DFT results

Li8GeO6 (R-3), +1.6% biaxial strain in the (0001) plane | GGA-PBE (remark: doubtful) | mh* (harmonic average over directions): 1.368 m₀
GaAlPSb (#25) | GGA-PBEsol | incompressibility: 66 GPa